Calculated properties

## Sr3Co2NbO9 [C2]
r2SCAN+U results
shortest Co–O distance: 1.78 Å
shortest Nb–O distance: 1.92 Å
shortest Sr–O distance: 2.58 Å

## NaBaScBr6 [P-31c]
r2SCAN+rVV10 results
shortest Sc–Br distance: 2.65 Å
shortest Na–Br distance: 2.90 Å
shortest Ba–Br distance: 3.21 Å

## Sr2Pd6As5 [I4/mmm]
r2SCAN meta-GGA results
shortest Pd–As distance: 2.53 Å
smallest arsenic–arsenic separation d_min: 2.54 Å
shortest Sr–As distance: 3.31 Å

## Cs2NpSe3 [C2/m]
r2SCAN+rVV10 results
shortest Np–Se distance: 2.86 Å
shortest Cs–Se distance: 3.37 Å

## Y2Pt4Zn5 [Fmmm]
r2SCAN meta-GGA results
shortest Pt–Zn distance: 2.54 Å
shortest Y–Pt distance: 3.01 Å

## CrNi2Pt8 [C2/m]
r2SCAN meta-GGA results
shortest Ni–Pt distance: 2.61 Å
shortest Cr–Pt distance: 2.69 Å

## Mg8PtGa2 [C2/m]
r2SCAN meta-GGA results
shortest Mg–Pt distance: 2.66 Å
shortest Mg–Ga distance: 2.78 Å

## AgIn2Se4 [P-42m]
r2SCAN+rVV10 results
shortest In–Se distance: 2.59 Å
shortest Ag–Se distance: 2.61 Å

## SrMg2PtIn [I4mm]
r2SCAN meta-GGA results
shortest Mg–Pt distance: 2.70 Å
shortest Pt–In distance: 2.71 Å
shortest Sr–Pt distance: 3.39 Å

## Hf2NbCo [P4/mmm]
r2SCAN meta-GGA results
shortest Hf–Co distance: 2.74 Å
shortest Hf–Nb distance: 3.01 Å

## Ag3Bi8S13 [C2/m]
r2SCAN+rVV10 results
shortest Ag–S distance: 2.52 Å
shortest Bi–S distance: 2.61 Å

## Cs2KRuF6 [Fm-3m]
r2SCAN meta-GGA results
shortest Ru–F distance: 2.01 Å
shortest K–F distance: 2.54 Å
shortest Cs–F distance: 3.23 Å

## C24H34N2O12 [P-1]
r2SCAN+rVV10 results
shortest H–O distance: 0.98 Å
shortest H–N distance: 1.03 Å
shortest C–H distance: 1.08 Å
shortest C–O distance: 1.23 Å
smallest carbon–carbon separation d_min: 1.33 Å

## Pd3PtAg [C2/m]
r2SCAN meta-GGA results
shortest Pd–Pt distance: 2.73 Å
smallest silver–silver separation d_min: 2.77 Å
smallest palladium–palladium separation d_min: 2.77 Å

## Ag3ScCl6 [R-3]
r2SCAN meta-GGA results
shortest Sc–Cl distance: 2.50 Å
shortest Ag–Cl distance: 2.62 Å

## SrMgGa2 [Pnma]
r2SCAN meta-GGA results
smallest gallium–gallium separation d_min: 2.53 Å
shortest Mg–Ga distance: 2.79 Å
shortest Sr–Ga distance: 3.37 Å

## Sc6Cu5In [Cmmm]
r2SCAN meta-GGA results
shortest Sc–Cu distance: 2.77 Å
shortest Sc–In distance: 2.92 Å

## CsLiAmO3 [Cmcm]
r2SCAN meta-GGA results
shortest Li–O distance: 1.92 Å
shortest Am–O distance: 2.24 Å
shortest Cs–O distance: 3.20 Å

## PbTmCuSe3 [Pnma]
r2SCAN meta-GGA results
shortest Cu–Se distance: 2.42 Å
shortest Tm–Se distance: 2.81 Å
shortest Pb–Se distance: 3.14 Å

## K8AuI4Br3 [R-3m]
r2SCAN+rVV10 results
shortest K–Br distance: 3.31 Å
shortest K–Au distance: 3.33 Å
shortest K–I distance: 3.45 Å

## Cs2Sn2Sb2Te [C2/m]
r2SCAN+rVV10 results
shortest Sn–Sb distance: 2.92 Å
shortest Sn–Te distance: 2.94 Å
shortest Cs–Te distance: 3.73 Å

## ScCr2GeS6 [R3]
r2SCAN meta-GGA results
shortest Cr–S distance: 2.39 Å
shortest Ge–S distance: 2.49 Å
shortest Sc–S distance: 2.54 Å

## CsTl3F6 [P2_1/c]
r2SCAN meta-GGA results
shortest Tl–F distance: 2.17 Å
shortest Cs–F distance: 2.91 Å

## Li2MgRh2O6 [C2/m]
r2SCAN meta-GGA results
shortest Rh–O distance: 1.99 Å
shortest Mg–O distance: 2.04 Å
shortest Li–O distance: 2.09 Å